{"formula": "MnCo3", "sg": "#139", "xc": "r2SCAN meta-GGA", "bulk modulus B [GPa]": 185}
{"formula": "Ca3Gd4O9", "sg": "#146", "xc": "r2SCAN meta-GGA", "bulk modulus B [GPa]": 118}
{"formula": "C9H24Cl2N2O", "sg": "P-1", "xc": "r2SCAN+rVV10", "bulk modulus B [GPa]": 13}
{"formula": "Y4Ge2N", "sg": "I4/mmm", "xc": "r2SCAN meta-GGA", "bulk modulus B [GPa]": 89}
{"formula": "TiZn", "sg": "#123", "xc": "r2SCAN meta-GGA", "bulk modulus B [GPa]": 116}
{"formula": "Mn5Si2", "sg": "P41212", "xc": "r2SCAN meta-GGA", "bulk modulus B [GPa]": 93}
{"formula": "Y3Pt2Ge3", "sg": "#63", "xc": "r2SCAN meta-GGA", "bulk modulus B [GPa]": 110}
{"formula": "ordered Ni3Sn0.75Si0.25", "sg": "#123", "xc": "r2SCAN meta-GGA", "bulk modulus B [GPa]": 197}
{"formula": "Zr2Ni2Cu2InAl", "sg": "#115", "xc": "r2SCAN meta-GGA", "bulk modulus B [GPa]": 147}
{"formula": "Y5Zn", "sg": "#123", "xc": "r2SCAN meta-GGA", "bulk modulus B [GPa]": 45}
{"formula": "NaSm3SiS7", "sg": "#173", "xc": "r2SCAN meta-GGA", "bulk modulus B [GPa]": 71}
{"formula": "MgPt5Al2", "sg": "#139", "xc": "r2SCAN meta-GGA", "bulk modulus B [GPa]": 197}